{"formula": "Si36N22C28H54 model of a-SiCN:H at 39 at% H", "case": "one HCl molecule, guest in the most stable position of one cell, its centre 2.79 Å from the nearest atom of the empty glass, nearest guest–host pair H–H at 1.54 Å", "xc": "r2SCAN on r2SCAN+rVV10 geometries", "remark": "not checked against measurements; the glass is a bond-switching model; for the intact gas, which may also react with the glass", "solution energy (from the free gas, negative if bound) [eV]": -0.25}
{"formula": "an O vacancy with added NH near the interface of amorphous Al2O3 on amorphous InGaZnO4", "case": "0.2 Å into the amorphous InGaZnO4 from interface 1", "xc": "HSE06 hybrid DFT", "remark": "one site in one model; the passivant doesn't stay bonded at the defect; this method missed its lab check", "isotropic N-14 hyperfine coupling of the atom with the most spin (charge state +3) [MHz]": 34.7}
{"formula": "wurtzite AlN doped with 16.7% Lu on the cation sites", "case": "relaxed lattice parameters and positions (zero stress), one Al40Lu8N48 SQS, no configurational averaging", "xc": "DFT-LDA", "static permittivity perpendicular to c (at fixed strain)": 8.92, "static permittivity along c (at fixed strain)": 11.11}
{"formula": "gaseous VCl3(NHMe)", "case": "name: trichloro(methylamido)vanadium", "xc": "ωB97M-V//ωB97X-D3(BJ)", "remark": "not checked against measurements; the double hybrid and the other functionals disagree", "vertical ionization energy [eV]": 9.04}
{"formula": "CHC(O)O adsorbed on Ru(10-15)", "xc": "rev-vdW-DF2", "remark": "this method missed its lab check", "formation energy (against CH4(g), H2O(g) and H2(g)) [eV]": 1.73}
{"formula": "aqueous [RuF2(H2O)4]⁺", "case": "octahedral, doublet", "xc": "B3LYP-D4/C-PCM with 12 explicit outer waters", "mean bond length from Ru to F [Å]": 1.993, "mean bond length from Ru to water [Å]": 2.071, "number of hydrogen bonds donated to the outer waters": 8, "number of hydrogen bonds accepted from the outer waters": 4}
{"formula": "amorphous oxide of In and Ga in the atomic ratio 1:2", "case": "In atom (neighbours O at 2.09, 2.15, 2.18 and 2.20 Å; nearest metal Ga at 3.23 Å; 1.9 Å from the defect) with the most spin in its sphere at an O vacancy (charge +1; the missing O was bonded to 1 In and 2 Ga; nearest metals In at 1.9 Å, Ga at 1.9 Å, Ga at 2.3 Å, Ga at 3.1 Å and Ga at 3.7 Å)", "xc": "HSE06 on r2SCAN geometries", "remark": "a learned potential made the glass; this form is never the stable one in HSE06", "net s spin on the atom (in its PAW sphere) [electrons]": 0.085, "net p spin on the atom (in its PAW sphere) [electrons]": 0.054, "net d spin on the atom (in its PAW sphere) [electrons]": 0.015}
{"formula": "the aqueous cleavage of the Si-N bond of Si(NH2)3-N(SiH3)2 (a cluster model of silicon nitride) by HF2⁻", "case": "3 further explicit waters, etchant at 1 mol/L, an alternative to the lowest path found, associative path", "xc": "PBE0-D3(BJ)/SMD//B3LYP-D4", "remark": "this method missed its lab check; ωB97M-V's Si-N barriers are far below those from measured etch rates", "Gibbs energy barrier at 25 °C (largest rise from the reactants or any minimum reached first) [kJ/mol]": 82.1}
{"formula": "aluminium nitride (AlN)", "case": "vanadium dopant on an Al site, neutral charge state, spin moment 2 μB, defect density 1×10²⁰ cm⁻³", "xc": "HSE06 (partly with r2SCAN force constants) + T-matrix and Boltzmann transport", "remark": "the same calculation in r2SCAN missed its lab check; leaves out scattering by the defect's spin or reorientation", "mean phonon-defect scattering rate from the mass change alone (2 THz) [ns⁻¹]": 0.10, "mean phonon-defect scattering rate from the mass change alone (3 THz) [ns⁻¹]": 0.59, "mean phonon-defect scattering rate from the mass change alone (4 THz) [ns⁻¹]": 2.4, "mean phonon-defect scattering rate from the mass change alone (6 THz) [ns⁻¹]": 32, "mean phonon-defect scattering rate from the mass change alone (8 THz) [ns⁻¹]": 46, "mean phonon-defect scattering rate from the mass change alone (12 THz) [ns⁻¹]": 36}
{"formula": "the reaction CH3CH(CH3)OH* → CH3CH(CH3)O* + H* on Cu(111)", "xc": "r2SCAN+rVV10//rev-vdW-DF2", "remark": "the same calculation in rev-vdW-DF2 missed its lab check", "activation barrier from the adsorbed reactant [eV]": 1.03, "energy of the transition state relative to the gas-phase reactant [eV]": 0.30}
{"formula": "4H-SiC", "sg": "P63mc", "case": "As on Si's site next to a vacancy of Si, 4H polytype, charge -2, spin 1/2, on the quasi-cubic site of Si and the quasi-cubic site of Si, about C1 symmetry, nucleus: Si with 4 C at 1.84 to 1.90 Å, 1.84 Å from the atom with the most spin", "xc": "r2SCAN on HSE06 geometries", "net spin on the atom (in its Voronoi cell) [electrons]": 0.010}
{"formula": "amorphous Ga2O3", "case": "Ga atom (bonded to 6 O; to 5 O without the defect; 2.40 Å from the defect) at interstitial H (charge -1; as a hydroxyl; nearest metals Ga at 2.4 Å, Ga at 2.4 Å, Ga at 2.8 Å, Ga at 3.2 Å and Ga at 3.4 Å)", "xc": "HSE06 on r2SCAN geometries", "remark": "such values missed their lab check; a learned potential made the glass; metals trap two of the electrons, and in HSE06 such forms are almost never as stable as charge +1; includes a lasting rearrangement of the glass", "quadrupole coupling C_Q of ⁷¹Ga [MHz]": -14.6}
{"formula": "isolated neutral Br–Ru diatomic system", "case": "minimum-energy electronic state among those found", "xc": "scalar-relativistic r2SCAN", "highest occupied orbital energy (2.2 Å apart) [eV]": -4.76}
{"formula": "bcc-Mo Σ19 (116)[1-10] symmetric tilt grain boundary containing Ta", "case": "substitutional at Mo site, 1.63 solute atoms/nm²", "xc": "PBEsol + Landauer transport", "remark": "the same calculation in r2SCAN missed its lab check on pure metals' clean boundaries; may not be converged", "specific resistance added to the clean boundary's [fΩ m²]": -0.035, "specific resistance [fΩ m²]": 0.785, "mean electron reflection probability [%]": 49.9, "Landauer conductance per area [×10¹⁵ S/m²]": 0.6365}
{"formula": "Ti2CN", "sg": "No. 141", "case": "Al diffusing by the vacancy mechanism, alloy with ordered site occupancy, diffusing atom at a Ti lattice site, forming a pair with a missing Ti atom", "xc": "optB86b-vdW on r2SCAN geometries", "remark": "not checked against measurements", "solute-vacancy binding energy (positive if they attract) [eV]": 0.03}
{"formula": "tetragonal (P42/nmc) ZrO2:Sr with Sr at a cation-site fraction of 9.38% and compensating V_O at an O-site fraction of 4.69%", "case": "relaxed lattice parameters and positions (zero stress), one Zr29Sr3O61 SQS, no configurational averaging", "xc": "HSE06 on r2SCAN+rVV10 geometries", "remark": "not checked against measurements; the tetragonal cell is distorted, and is tetragonal only on average; nearer to cubic than to tetragonal", "highest filled level relative to the polar Pca21 phase's (aligned at the anions) [eV]": -0.01, "lowest empty level relative to the polar Pca21 phase's (aligned at the anions) [eV]": 0.05}